Simulation summary

[HSE06] A-La2O3, Zr–vacancy defect pair (ZrLa–VO), charge-state-specific ground-state geometry (remark: the supercell may bias an open shell's anisotropy; a charge isn't stable at this strain; not checked against measurements): change in formation energy at +2% biaxial strain in the (001) plane (charge +2, Fermi level at the valence band top) = 414 meV